Computed values

a collision-limit estimate on PBE0-D3(BJ) predicts that the gas-phase reaction GaH3(NHMe2) → GaH3 + HNMe2 (remark: not checked against measurements) has a maximum possible log10 k∞ at 200 °C, k∞ in s⁻¹ of 5.9, a maximum possible log10 k∞ at 300 °C, k∞ in s⁻¹ of 7.9 and a maximum possible log10 k∞ at 400 °C, k∞ in s⁻¹ of 9.2.

a collision-limit estimate on PBE0-D3(BJ) gives the gas-phase reaction Ba(NEt2)2 → Ba(NEt2) + NEt2 (remark: not checked against measurements) a maximum possible log10 k∞ at 200 °C, k∞ in s⁻¹ of -8.4, a maximum possible log10 k∞ at 300 °C, k∞ in s⁻¹ of -3.5 and a maximum possible log10 k∞ at 400 °C, k∞ in s⁻¹ of -0.1.

a collision-limit estimate on r2SCAN-D4//PBE0-D3(BJ) predicts that the gas-phase reaction TeMe(NiPr2) → TeMe + NiPr2 (remark: not checked against measurements; spin-orbit coupling is treated only roughly) has a maximum possible log10 k∞ at 200 °C, k∞ in s⁻¹ of 3.5, a maximum possible log10 k∞ at 300 °C, k∞ in s⁻¹ of 6.3 and a maximum possible log10 k∞ at 400 °C, k∞ in s⁻¹ of 8.2.

a collision-limit estimate on PBE0-D3(BJ) predicts that the gas-phase reaction GaEt2 → GaEt + Et (remark: not checked against measurements) has a maximum possible log10 k∞ at 200 °C, k∞ in s⁻¹ of 5.4, a maximum possible log10 k∞ at 300 °C, k∞ in s⁻¹ of 7.9 and a maximum possible log10 k∞ at 400 °C, k∞ in s⁻¹ of 9.6.

a collision-limit estimate on r2SCAN-D4//PBE0-D3(BJ) predicts that the gas-phase reaction [Cd(OMe)2]2 → 2 Cd(OMe)2 (remark: not checked against measurements) has a maximum possible log10 k∞ at 200 °C, k∞ in s⁻¹ of 2.2, a maximum possible log10 k∞ at 300 °C, k∞ in s⁻¹ of 5.1 and a maximum possible log10 k∞ at 400 °C, k∞ in s⁻¹ of 7.0.

a collision-limit estimate on CCSD(T)//PBE0-D3(BJ) predicts that the gas-phase reaction Si(vinyl)Cl3 → SiCl3 + vinyl (remark: not checked against measurements) has a maximum possible log10 k∞ at 200 °C, k∞ in s⁻¹ of -27.2, a maximum possible log10 k∞ at 300 °C, k∞ in s⁻¹ of -19.1 and a maximum possible log10 k∞ at 400 °C, k∞ in s⁻¹ of -13.4.

a collision-limit estimate on ωB97M-V//PBE0-D3(BJ) predicts that the gas-phase reaction [InMe2(OiPr)]2 → 2 InMe2(OiPr) (remark: not checked against measurements) has a maximum possible log10 k∞ at 200 °C, k∞ in s⁻¹ of -3.0, a maximum possible log10 k∞ at 300 °C, k∞ in s⁻¹ of 1.2 and a maximum possible log10 k∞ at 400 °C, k∞ in s⁻¹ of 4.1.

a collision-limit estimate on r2SCAN-D4//PBE0-D3(BJ) gives the gas-phase reaction BMe2(OCH2CF3) → BMe2 + OCH2CF3 (remark: not checked against measurements) a maximum possible log10 k∞ at 200 °C, k∞ in s⁻¹ of -39.3, a maximum possible log10 k∞ at 300 °C, k∞ in s⁻¹ of -28.8 and a maximum possible log10 k∞ at 400 °C, k∞ in s⁻¹ of -21.5.

a collision-limit estimate on r2SCAN-D4//PBE0-D3(BJ) gives the gas-phase reaction SnEt2 → SnEt + Et (remark: not checked against measurements) a maximum possible log10 k∞ at 200 °C, k∞ in s⁻¹ of -1.4, a maximum possible log10 k∞ at 300 °C, k∞ in s⁻¹ of 2.3 and a maximum possible log10 k∞ at 400 °C, k∞ in s⁻¹ of 4.9.

a collision-limit estimate on ωB97M-V//PBE0-D3(BJ) predicts that the gas-phase reaction MoF5(hmds) → MoF5 + hmds (hmds: bis(trimethylsilyl)amido) (remark: not checked against measurements; unsure, as CCSD(T) disagrees) has a maximum possible log10 k∞ at 200 °C, k∞ in s⁻¹ of -2.8, a maximum possible log10 k∞ at 300 °C, k∞ in s⁻¹ of 1.5 and a maximum possible log10 k∞ at 400 °C, k∞ in s⁻¹ of 4.5.

a collision-limit estimate on CCSD(T)//PBE0-D3(BJ) gives the gas-phase reaction AlF3(NCMe) → AlF3 + MeCN (NCMe: acetonitrile) (remark: not checked against measurements) a maximum possible log10 k∞ at 200 °C, k∞ in s⁻¹ of 3.1, a maximum possible log10 k∞ at 300 °C, k∞ in s⁻¹ of 5.6 and a maximum possible log10 k∞ at 400 °C, k∞ in s⁻¹ of 7.3.

a collision-limit estimate on r2SCAN-D4//PBE0-D3(BJ) predicts that the gas-phase reaction SiMe3(NMe2) → SiMe3 + NMe2 (remark: not checked against measurements) has a maximum possible log10 k∞ at 200 °C, k∞ in s⁻¹ of -20.2, a maximum possible log10 k∞ at 300 °C, k∞ in s⁻¹ of -13.3 and a maximum possible log10 k∞ at 400 °C, k∞ in s⁻¹ of -8.5.

a collision-limit estimate on r2SCAN-D4//PBE0-D3(BJ) gives the gas-phase reaction TaMe → Ta + Me (remark: not checked against measurements; spin-orbit coupling is treated only roughly) a maximum possible log10 k∞ at 200 °C, k∞ in s⁻¹ of -8.9, a maximum possible log10 k∞ at 300 °C, k∞ in s⁻¹ of -4.6 and a maximum possible log10 k∞ at 400 °C, k∞ in s⁻¹ of -1.7.

a collision-limit estimate on PBE0-D3(BJ) predicts that the gas-phase reaction BH2Ph → BH2 + Ph (remark: not checked against measurements) has a maximum possible log10 k∞ at 200 °C, k∞ in s⁻¹ of -35.7, a maximum possible log10 k∞ at 300 °C, k∞ in s⁻¹ of -26.2 and a maximum possible log10 k∞ at 400 °C, k∞ in s⁻¹ of -19.6.

a collision-limit estimate on CCSD(T)//PBE0-D3(BJ) gives the gas-phase reaction SiH3(NsBu2) → SiH3 + NsBu2 (remark: not checked against measurements) a maximum possible log10 k∞ at 200 °C, k∞ in s⁻¹ of -21.0, a maximum possible log10 k∞ at 300 °C, k∞ in s⁻¹ of -14.0 and a maximum possible log10 k∞ at 400 °C, k∞ in s⁻¹ of -9.1.

a collision-limit estimate on ωB97M-V//PBE0-D3(BJ) predicts that the gas-phase reaction AsMe2(NH2) → AsMe2 + NH2 (remark: not checked against measurements) has a maximum possible log10 k∞ at 200 °C, k∞ in s⁻¹ of -13.7, a maximum possible log10 k∞ at 300 °C, k∞ in s⁻¹ of -8.2 and a maximum possible log10 k∞ at 400 °C, k∞ in s⁻¹ of -4.3.